Within r2SCAN, the (010) surface of CoNi3Al3 (space group Imm2) (8.8 Å film) is found to have an avg. NN distance rNN of 2.414 Å, a slab thickness d between the centres of the outermost atoms of 7.207 Å and a shortest interatomic distance d_min of 2.349 Å.
The (11-20) face of SrGeF6 (space group #166) (3.6-Å-thick slab) was studied in HSE06, where its avg. NN distance rNN equals 1.894 Å, its slab thickness d between the centres of the outermost atoms equals 2.473 Å and its shortest interatomic distance d_min equals 1.799 Å.
The (110) face of MoFe2Pt3 intermetallic (space group #123) (7.6-Å-thick slab) was studied in r2SCAN, where its avg. NN distance rNN equals 2.620 Å, its slab thickness d between the centres of the outermost atoms equals 5.719 Å and its shortest interatomic distance d_min equals 2.540 Å.
The (010) face of ordered YSc0.5Al0.5N2 (space group #12) (8.1-Å-thick slab) was studied in PBEsol, where its avg. NN distance rNN equals 2.089 Å, its slab thickness d between the centres of the outermost atoms equals 6.646 Å and its shortest interatomic distance d_min equals 1.877 Å.
Within PBEsol, the (10-10) face of In2GaAs2Sb (space group #164) (3.4-Å-thick slab) is found to have an avg. NN distance rNN of 2.638 Å, a slab thickness d between the centres of the outermost atoms of 2.657 Å and a shortest interatomic distance d_min of 2.494 Å.
Within PBEsol, a (110) film of Ni4Zn (about 12 Å thick ({210} on the underlying cubic axes), with Co for the outermost Ni) is found to have an avg. NN distance rNN of 2.408 Å, a distance between the outermost atomic planes of 10.72 Å and a distance from a substituted site to the nearest host atom in the film of 2.337 Å.
A (100) film of Hf2Si (about 10 Å thick, with Zr for the outermost Hf) was studied in PBEsol, where its avg. NN distance rNN equals 2.676 Å, its distance between the outermost atomic planes equals 8.380 Å and its distance from a substituted site to the nearest host atom in the film equals 2.670 Å.
Within HSE06+D3, a free-standing 2D crystal of SrCdAsI (space group #166) (layer count 1) is found to have an avg. NN distance rNN of 2.982 Å, a distance between the outermost atomic planes of 11.24 Å and a unit-cell parameter a of 4.514 Å.
The (11-20) face of In5NP3As (space group #160) (6.1-Å-thick slab) was studied in r2SCAN, where its avg. NN distance rNN equals 2.418 Å, its slab thickness d between the centres of the outermost atoms equals 4.933 Å and its shortest interatomic distance d_min equals 2.079 Å.
Within r2SCAN, the (110) face of TaW2Mo intermetallic (space group #216) (9.0-Å-thick slab) is found to have an avg. NN distance rNN of 2.688 Å, a slab thickness d between the centres of the outermost atoms of 6.753 Å and a shortest interatomic distance d_min of 2.645 Å.
Within r2SCAN, the (001) surface of AuHf (space group P4/nmm) (6.3 Å film) is found to have an avg. NN distance rNN of 2.796 Å, a slab thickness d between the centres of the outermost atoms of 4.299 Å and a shortest interatomic distance d_min of 2.796 Å.
Within r2SCAN, the (11-20) face of LuBiO2 (lutetium bismuth oxide) (space group #166) (3.4-Å-thick slab) is found to have an avg. NN distance rNN of 2.131 Å, a slab thickness d between the centres of the outermost atoms of 1.873 Å and a shortest interatomic distance d_min of 2.061 Å.